indium zinc oxide (amorphous, 5 In per 1 Zn), In atom (bonded to 5 O at 2.04 to 2.29 Å), defect-free, melt-quenched sample 4 by r2SCAN with semicore states (remark: such values missed their lab check, which had only other elements; a learned potential made the glass) → ¹¹⁵In quadrupole coupling C_Q (eQV_zz/h) -208 MHz
am-In$_2$O$_3$, In atom (neighbours O at 2.08, 2.09, 2.17, 2.20, 2.25 and 2.42 Å; nearest metal In at 3.07 Å; 2.6 Å from the defect) at interstitial H (charge +1; as a hydroxyl; nearest metals In at 2.5 Å, In at 2.6 Å, In at 2.7 Å, In at 2.8 Å and In at 2.9 Å) by r2SCAN (remark: such values missed their lab check, which had only other elements; a learned potential made the glass) → ¹¹⁵In quadrupole coupling C_Q (eQV_zz/h) 268 MHz, EFG tensor asymmetry 0.82
indium zinc oxide (amorphous, 2 In per 1 Zn), In atom (neighbours O at 2.05, 2.12, 2.15 and 2.22 Å; H at 1.89 Å; nearest metal In at 3.13 Å; 1.89 Å from the defect) at an O vacancy holding one H (charge +1; as H on metal; the missing O was bonded to 3 In and 1 Zn; nearest metals In at 2.0 Å, Zn at 2.2 Å, In at 2.2 Å, In at 2.7 Å and Zn at 3.3 Å) by r2SCAN (remark: such values missed their lab check, which had only other elements; a learned potential made the glass; the sign means little, as η is near 1) → ¹¹⁵In quadrupole coupling C_Q (eQV_zz/h) 151 MHz, EFG tensor asymmetry 0.97
indium gallium oxide (amorphous, 3 In per 1 Ga), In atom (bonded to 5 O at 2.12 to 2.20 Å), defect-free, melt-quenched sample 5 by r2SCAN with semicore states (remark: such values missed their lab check, which had only other elements; a learned potential made the glass) → ¹¹⁵In quadrupole coupling C_Q (eQV_zz/h) 285 MHz
amorphous multicomponent oxide with In, Ga and Zn cations in a mole ratio of 2:1:3, In atom (bonded to 5 O; 3.68 Å from the defect) at interstitial H (charge -1; as a hydroxyl; nearest metals Zn at 2.5 Å, Zn at 2.5 Å, In at 2.7 Å, Ga at 2.7 Å and Zn at 3.2 Å) by LAK on r2SCAN geometries (remark: such values missed their lab check, which had only other elements; a learned potential made the glass; it may ionize in a larger cell; metals trap two of the electrons, and in HSE06 such forms are almost never as stable as charge +1) → ¹¹⁵In quadrupole coupling C_Q (eQV_zz/h) -142 MHz
amorphous multicomponent oxide with In, Ga and Zn cations in a mole ratio of 4:1:1, In atom (bonded to 7 O at 2.10 to 2.62 Å), defect-free, melt-quenched sample 6 by LAK on r2SCAN geometries (remark: such values missed their lab check, which had only other elements; a learned potential made the glass) → ¹¹⁵In quadrupole coupling C_Q (eQV_zz/h) 181 MHz
amorphous multicomponent oxide with In, Ga and Zn cations in a mole ratio of 5:1:3, In atom (bonded to 6 O; 3.92 Å from the defect) at an O vacancy (charge +2; the missing O was bonded to 2 In and 2 Zn; nearest metals In at 2.3 Å, In at 2.5 Å, Zn at 2.5 Å, Zn at 2.7 Å and Zn at 2.8 Å) by HSE06 on r2SCAN geometries (remark: such values missed their lab check, which had only other elements; a learned potential made the glass; includes a lasting rearrangement of the glass) → ¹¹⁵In quadrupole coupling C_Q (eQV_zz/h) -268 MHz
amorphous In-Ga-Zn oxide (In:Ga:Zn = 10:1:1), In atom (with a share of the trapped electrons; neighbours O at 2.08, 2.11, 2.14 and 2.30 Å; nearest metal In at 2.86 Å; 1.54 Å from the defect) at an O vacancy (charge 0; the missing O was bonded to 4 In; nearest metals In at 1.5 Å, In at 1.9 Å, In at 2.4 Å, In at 2.6 Å and In at 3.7 Å) by r2SCAN (remark: such values missed their lab check, which had only other elements; a learned potential made the glass; includes a lasting rearrangement of the glass) → ¹¹⁵In quadrupole coupling C_Q (eQV_zz/h) -103 MHz, EFG tensor asymmetry 0.40
indium gallium oxide (amorphous, 2 In per 1 Ga), In atom (with a share of the trapped electrons; neighbours O at 2.06, 2.08, 2.29, 2.29 and 2.55 Å; nearest metal In at 2.83 Å; 2.67 Å from the defect) at interstitial H (charge -1; as a hydroxyl; nearest metals Ga at 2.5 Å, In at 2.6 Å, In at 2.7 Å, Ga at 2.8 Å and In at 3.5 Å) by r2SCAN (remark: such values missed their lab check, which had only other elements; a learned potential made the glass; it may ionize in a larger cell; metals trap two of the electrons, and in HSE06 such forms are almost never as stable as charge +1) → ¹¹⁵In quadrupole coupling C_Q (eQV_zz/h) 350 MHz, EFG tensor asymmetry 0.62
amorphous multicomponent oxide with In, Ga and Zn cations in a mole ratio of 3:2:1, In atom (bonded to 5 O and 1 H; to 5 O without the defect; 1.93 Å from the defect) at interstitial H (charge -1; as H on metal; nearest metals In at 1.8 Å, In at 1.9 Å, Ga at 2.9 Å, Ga at 3.0 Å and Ga at 3.1 Å) by HSE06 on r2SCAN geometries (remark: such values missed their lab check, which had only other elements; a learned potential made the glass; usually not the lowest form at this charge; includes a lasting rearrangement of the glass) → ¹¹⁵In quadrupole coupling C_Q (eQV_zz/h) 209 MHz
amorphous multicomponent oxide with In, Ga and Zn cations in a mole ratio of 2:3:1, In atom (bonded to 6 O; 3.62 Å from the defect) at interstitial H (charge -1; as a hydroxyl; nearest metals Zn at 2.4 Å, Ga at 2.6 Å, In at 2.7 Å, In at 2.8 Å and Ga at 3.0 Å) by r2SCAN (remark: such values missed their lab check, which had only other elements; a learned potential made the glass; it may ionize in a larger cell; metals trap two of the electrons, and in HSE06 such forms are almost never as stable as charge +1) → ¹¹⁵In quadrupole coupling C_Q (eQV_zz/h) -240 MHz, EFG tensor asymmetry 0.39
indium zinc oxide (amorphous, 1 In per 2 Zn), In atom (bonded to 5 O; 4.00 Å from the defect) at interstitial H (charge -1; as H on metal; nearest metals Zn at 1.6 Å, Zn at 1.7 Å, In at 2.8 Å, Zn at 2.8 Å and Zn at 3.3 Å) by LAK on r2SCAN geometries (remark: such values missed their lab check, which had only other elements; a learned potential made the glass; usually not the lowest form at this charge) → ¹¹⁵In quadrupole coupling C_Q (eQV_zz/h) -109 MHz
amorphous multicomponent oxide with In, Ga and Zn cations in a mole ratio of 3:1:1, In atom (bonded to 6 O; to 5 O without the defect; 3.14 Å from the defect) at an O vacancy (charge +2; the missing O was bonded to 3 In; nearest metals In at 2.2 Å, In at 2.5 Å, In at 3.1 Å, Ga at 3.5 Å and In at 3.5 Å) by LAK on r2SCAN geometries (remark: such values missed their lab check, which had only other elements; a learned potential made the glass) → ¹¹⁵In quadrupole coupling C_Q (eQV_zz/h) 280 MHz
indium gallium oxide (amorphous, 1 In per 1 Ga), In atom (bonded to 6 O; 3.94 Å from the defect) at interstitial H (charge -1; as a hydroxyl; nearest metals In at 2.5 Å, In at 2.5 Å, In at 2.6 Å, In at 2.8 Å and Ga at 3.0 Å) by LAK on r2SCAN geometries (remark: such values missed their lab check, which had only other elements; a learned potential made the glass; metals trap two of the electrons, and in HSE06 such forms are almost never as stable as charge +1; includes a lasting rearrangement of the glass; the sign means little, as η is near 1) → ¹¹⁵In quadrupole coupling C_Q (eQV_zz/h) -108 MHz
indium zinc oxide (amorphous, 1 In per 1 Zn), In atom (bonded to 5 O at 2.08 to 2.26 Å), defect-free, melt-quenched sample 6 by LAK on r2SCAN geometries (remark: such values missed their lab check, which had only other elements; a learned potential made the glass; the sign means little, as η is near 1) → ¹¹⁵In quadrupole coupling C_Q (eQV_zz/h) -140 MHz